Computed values

Within rev-vdW-DF2, the reaction RhCp(CO)* → Rh(Cp)* + CO* on Si-terminated MnP-type RhSi(011) (axes b < a < c) (remark: this method missed its lab check) is found to have an activation energy (Ea) relative to the adsorbed reactant state of 0.05 eV.

CH3C(C)CH2_ads → CH3C(C)CH_ads + H_ads on aluminum-terminated RuAl(100) was studied in optB88-vdW//rev-vdW-DF2 (remark: the same calculation in rev-vdW-DF2 missed its lab check), where its activation energy (Ea) relative to the adsorbed reactant state equals 1.35 eV.

the reaction ZrCp2* → Zr(Cp)* + (Cp)* on Si-terminated ZrSi2(021) (axes c < a < b) was studied in optB88-vdW//rev-vdW-DF2 (remark: the same calculation in rev-vdW-DF2 missed its lab check; DFT didn't follow the whole path), where its activation energy (Ea) relative to the adsorbed reactant state equals 1.24 eV.

Within RPBE//rev-vdW-DF2, the formation of cyclo[C(CH2CH3)CCHCHCH]* and H* from adsorbed C5H4Et on Ru(10-15) is found to have an activation energy (Ea) relative to the adsorbed reactant state of 0.92 eV.

Within r²SCAN+rVV10//rev-vdW-DF2, loss of one F atom from adsorbed WF5 to the surface, forming WF4* and F*, on Si-terminated WSi2(112) in the tetragonal phase (remark: the same calculation in rev-vdW-DF2 missed its lab check; further bonds break past the saddle) is found to have an activation energy (Ea) relative to the adsorbed reactant state of 0.11 eV.

Within r²SCAN+rVV10//rev-vdW-DF2, surface decomposition of AlCl3* to AlCl2* + Cl* on the Al termination of θ-CuAl2(001) (remark: the same calculation in rev-vdW-DF2 missed its lab check) is found to have an activation energy (Ea) relative to the adsorbed reactant state of 0.33 eV and an energy of the activated complex relative to the reactant in the gas phase of -1.47 eV.

the dissociation of adsorbed CH3CCH3 into adsorbed CH3CCH2 and H on the Co/Si-terminated CoSi(100) surface was studied in rev-vdW-DF2 (remark: this method missed its lab check), where its activation energy (Ea) relative to the adsorbed reactant state equals 0.25 eV.

the reaction C2H4* → 2 CH2* on Mo/N-terminated β-Mo2N(001) was studied in r²SCAN+rVV10//rev-vdW-DF2 (remark: the same calculation in rev-vdW-DF2 missed its lab check), where its activation energy (Ea) relative to the adsorbed reactant state equals 1.63 eV and its energy of the activated complex relative to the reactant in the gas phase equals -0.06 eV.

NH3(ad) → NH2(ad) + H(ad) on EtCp/Ir(111) (EtCp precoverage 1.9 × 10¹⁴ cm⁻²) (surface cell area 1.61 nm²) was studied in RPBE//rev-vdW-DF2, where its activation energy (Ea) relative to the adsorbed reactant state equals 1.47 eV and its reverse Ea relative to isolated adsorbed products equals 1.21 eV.

Within r²SCAN+rVV10//rev-vdW-DF2, the bond scission of adsorbed CCCH(O)O that gives CCCHO* and O* on molybdenum (321) (remark: the same calculation in rev-vdW-DF2 missed its lab check) is found to have an activation energy (Ea) relative to the adsorbed reactant state of 0.11 eV.

the reaction AlH(CH3)2* → AlH(CH3)* + CH3* on Al-terminated γ-TiAl(110) was studied in RPBE//rev-vdW-DF2 (remark: only an estimate, as no saddle converged), where its activation energy (Ea) relative to the adsorbed reactant state equals 0.26 eV and its energy of the activated complex relative to the reactant in the gas phase equals -0.58 eV.

the dissociation of adsorbed PH3 into adsorbed PH2 and H on the Ni/Si-terminated NiSi(111) surface was studied in RPBE//rev-vdW-DF2, where its activation energy (Ea) relative to the adsorbed reactant state equals 0.42 eV and its energy of the activated complex relative to the reactant in the gas phase equals 0.10 eV.

C2H2_ads → CHC_ads + H_ads on silicon-terminated Mo3Si(110) was studied in RPBE//rev-vdW-DF2, where its activation energy (Ea) relative to the adsorbed reactant state equals 1.02 eV and its energy of the activated complex relative to the reactant in the gas phase equals -0.63 eV.

the reaction CCCC* → CCC* + C* on Rh(111) was studied in RPBE//rev-vdW-DF2, where its activation energy (Ea) relative to the adsorbed reactant state equals 1.24 eV.

Within RPBE//rev-vdW-DF2, the reaction SiBr2* → SiBr* + Br* on Si-terminated C54-TiSi2(111) precovered with 17.6 Si per nm² (1.36 nm² cell) (remark: the surface itself rearranges; the layer rearranges into a lower form than its reference; the layer has a lower arrangement that the search missed; the barrier may be far too high, as the path may not begin at the reactant's lowest pose; the search may have missed a lower arrangement of the layer) is found to have an activation energy (Ea) relative to the adsorbed reactant state of 0.50 eV and a reverse Ea relative to isolated adsorbed products of 0.66 eV.

Within RPBE//rev-vdW-DF2, the reaction SiN(CH3)2* → N(CH3)2* + Si* on Ni-terminated δ-Ni2Si(100) (axes b < a < c) is found to have an activation energy (Ea) relative to the adsorbed reactant state of 1.18 eV.

Within RPBE//rev-vdW-DF2, the surface reaction CpH(ads) → Cp(ads) + H(ads) on NiAl(110) with Al/Ni termination (remark: the reactant is unbound in this method, so this means little) is found to have an activation energy (Ea) relative to the adsorbed reactant state of 0.48 eV.

Within rev-vdW-DF2, the surface reaction cyclo[CCCH2CH2CHCHCHCH2](ads) → cyclo[CCCH2CHCHCHCHCH2](ads) + H(ads) on IrAl(110) with mixed Al/Ir termination (remark: this method missed its lab check) is found to have an activation energy (Ea) relative to the adsorbed reactant state of 0.82 eV.

Within rev-vdW-DF2, the decomposition of the PH adsorbate to H and P adatoms on cobalt (0001) (remark: this method missed its lab check; the path may rise further; only an estimate, as no saddle converged) is found to have an activation energy (Ea) relative to the adsorbed reactant state of 0.19 eV.

Within r²SCAN+rVV10//rev-vdW-DF2, Si3H8* → SiH3SiH2SiH2* + H* on the Mo/Si-terminated (110) surface of tetragonal MoSi2 (remark: the same calculation in rev-vdW-DF2 missed its lab check; an adsorbate has partly split; it probably has a faster way to split) is found to have an activation energy (Ea) relative to the adsorbed reactant state of 1.02 eV.

the dissociation of adsorbed CH3N(C)CHCH2 into adsorbed CH3N(C)CHCH and H on the Al/Co-terminated CoAl(110) surface was studied in r²SCAN+rVV10//rev-vdW-DF2 (remark: the same calculation in rev-vdW-DF2 missed its lab check; the energy of spin polarization is rev-vdW-DF2's; the program warned about an electronic state; the slab's lower magnetic state isn't used), where its activation energy (Ea) relative to the adsorbed reactant state equals 0.40 eV.

decomposition of adsorbed CH2CCH to adsorbed CH2C and adsorbed CH on the Cu(111) surface was studied in optB88-vdW//rev-vdW-DF2 (remark: the same calculation in rev-vdW-DF2 missed its lab check), where its activation energy (Ea) relative to the adsorbed reactant state equals 1.62 eV.

Within rev-vdW-DF2, AlCl3(a) → AlCl2(a) + Cl(a) on the Al-terminated (110) face of Al3Ta (remark: this method missed its lab check) is found to have an activation energy (Ea) relative to the adsorbed reactant state of 0.54 eV and an energy of the activated complex relative to the reactant in the gas phase of -1.78 eV.

Within rev-vdW-DF2, the decomposition of surface-bound SiH2CH3 to surface-bound CH3 and SiH2 on silicon-terminated Mo5Si3(110) (remark: this method missed its lab check) is found to have an activation energy (Ea) relative to the adsorbed reactant state of 1.75 eV.

bond scission in Ta(NH3)F5* to give TaF5* and NH3* on the N-terminated ε-TaN(10-11) slab was studied in RPBE//rev-vdW-DF2 (remark: the barrier may be far too high, as the path may not begin at the reactant's lowest pose), where its activation energy (Ea) relative to the adsorbed reactant state equals 1.15 eV.

the reaction Co(Me-amd)2* → Co(CH3NC(CH2)NCH3)(Me-amd)* + H* on Si-terminated CoSi2(111) (Me-amd: N,N'-dimethylacetamidinate) was studied in optB88-vdW//rev-vdW-DF2 (remark: the same calculation in rev-vdW-DF2 missed its lab check), where its activation energy (Ea) relative to the adsorbed reactant state equals 0.81 eV and its energy of the activated complex relative to the reactant in the gas phase equals -3.28 eV.